First-principles data

* the gas-phase ion-pair formation e⁻ + SiMe(NEt2) → SiMe⁻ + NEt2⁺ (rearranged) + e⁻: CCSD(T)//ωB97X-D3(BJ) (remark: not checked against measurements) thermochemical reaction threshold ΔE(0 K) 8.32 eV
* Si<sub>36</sub>O<sub>75</sub>H<sub>6</sub> model of amorphous SiO<sub>2</sub> with a 1:6 OH-to-Si ratio, reaction Si-O + NH3 → Si-NH2 + H-O of one molecule with one Si-O bond, product state for one 1.64 Å Si–O bond chosen for a low-energy transition state, attacked Si bonded to 4 O, leaving O bonded to 2 Si with a bond angle of 120°: r²SCAN+rVV10 (remark: the glass is a bond-switching model) net charge on the attacked Si by Bader partitioning 3.24 e, q<sub>Bader</sub>(leaving O) -1.51 e, net atomic charge of the molecule's N from Bader analysis -1.63 e, net atomic charge of the transferred H from Bader analysis 0.66 e
* Hf(NEtMe)4 adsorbed on amorphous SiO2 with 4.1 OH per nm², adsorbed as the whole molecule, 0.69 per square nanometre: r²SCAN+rVV10 (remark: this method missed its lab check; one small patch, and a learned potential made the glass; the surface is metastable, as it has a lower form; at best metastable, as a reacted form is lower in r2SCAN+rVV10) ΔE<sub>ads</sub> (negative means binding) -1.55 eV
* fluorinated rutile SnO<sub>2</sub>(110) (9.3 F/nm²), top Sn atom (originally bonded to 5 O and 1 F) carrying 4 acac (the surface has 4 F fewer), lateral cell area of 1.29 nm²: r²SCAN+rVV10 (remark: a state may be metastable; crowded by its periodic images; sensitive to the slab's thickness) QTAIM charge of the Sn atom 2.66 e, overall QTAIM (Bader) charge of the ligands -2.46 e, displacement of the Sn atom toward the vacuum 5.92 Å, number of surface bonds retained by the Sn atom 0.0
* B3 aluminum phosphide, point defect F<sub>P</sub>, charge state +2, off-center F, free-carrier scattering neglected, defect concentration 1×10²⁰ cm⁻³: HSE06 (partly with r²SCAN force constants) + T-matrix and Boltzmann transport (remark: the same calculation in r2SCAN missed its lab check on dopants that give free carriers; the defect's scattering is probably a little low) phonon thermal conductivity at 300 K with mean free paths limited to 20 nm by boundary scattering 9.40 W/mK, phonon thermal conductivity at 300 K with mean free paths limited to 100 nm by boundary scattering 16.7 W/mK, phonon thermal conductivity at 300 K with mean free paths limited to 1000 nm by boundary scattering 26.6 W/mK
* amorphous phase of In-Ga-Zn-O with 1:1:2 cation stoichiometry, O atom (bonded to 1 In, 1 Ga and 2 Zn; 2.89 Å from the defect) at an O vacancy (charge 0; the missing O was bonded to 2 Ga and 1 Zn; nearest metals Ga at 1.4 Å, Ga at 1.4 Å, Zn at 2.1 Å, In at 3.1 Å and Zn at 3.2 Å): r²SCAN (remark: such values missed their lab check; a learned potential made the glass; the sign means little, as η is near 1) ¹⁷O quadrupole coupling constant (C_Q) 2.16 MHz, η<sub>Q</sub> 0.90
* W(110) (clean surface), reaction Si(OH)(OtBu)3 → C12H27O4Si* + H* (by C-H scission; Si(OH)(OtBu)3 = tris(tert-butoxy)(hydroxy)silane), 1.13 nm² slab cell, gas phase at 10 Pa: transition-state theory on r²SCAN+rVV10 (remark: this method missed its lab check on sticking probabilities; crowded by its periodic images; the adsorbed molecule has a nearly broken bond; with estimated vibrations) activation energy for reaction out of the adsorbed state from the Arrhenius equation at 250 °C 0.43 eV, log10(ν / s⁻¹) of the reaction out of the adsorbed state at 250 °C 12.8, log k (base 10, k in s⁻¹) for the surface reaction from the adsorbed state at 250 °C 8.6
* the gas-phase dissociation Te(OH)(OiPr) → Te(OiPr) + OH: PBE0-D3(BJ)//ωB97X-D3(BJ) (remark: not checked against measurements) dissociation energy at 0 K 2.76 eV